compound & system & method & remark & change in apparent activation energy relative to the clean surface, both measured from the gas phase [eV] \\
\hline
surface reaction CH₃CH₂OH* → CH₃CH₂O* + H* over Ru(0001) in the presence of 2.5 adsorbed acac groups per nm² & 1.59 nm² cell, acac: acetylacetonate & r2SCAN+rVV10//rev-vdW-DF2 & the same calculation in rev-vdW-DF2 missed its lab check on clean surfaces' barriers; the barrier may be too high, as the path starts above the reactants' lowest state; the clean surface's cell may differ in width & 0.18 \\
reaction MoCp2Cl2* + O* → Mo(cyclo[CCHCHCHCH])CpCl2* + OH* on Mo(110) precovered with 9.1 O per nm² & simulation cell of 1.75 nm² in the surface plane & optB88-vdW//rev-vdW-DF2 & the same calculation in rev-vdW-DF2 missed its lab check on clean surfaces' barriers; the barrier may be far too high, as the path may not begin at the reactant's lowest pose; the clean surface's value is doubtful; the clean surface was searched harder than the layer; it binds differently on the clean surface; the clean surface's cell may differ in width & 2.07 \\
reaction Rh(acac)(cod)* → Rh(cyclo[CH2CH2CHCHCH2CHCHCH])(acac)* + H* on Rh(211) precovered with 11.2 H per nm² & 1.78 nm² cell, acac: acetylacetonate, cod: 1,5-cyclooctadiene & RPBE//rev-vdW-DF2 & the clean surface was searched harder than the layer; it binds differently on the clean surface & 1.71 \\
the reaction Ir(cod)(Cp)* → Ir(cyclo[CCHCHCHCH])(cod)* + H* on Ir(211) precovered with 5.5 H per nm² & 1.82 nm² cell, cod: 1,5-cyclooctadiene & rev-vdW-DF2 & this method missed its lab check on clean surfaces' barriers; the barrier may be far too high, as the path may not begin at the reactant's lowest pose; the clean surface's value is doubtful & 0.94 \\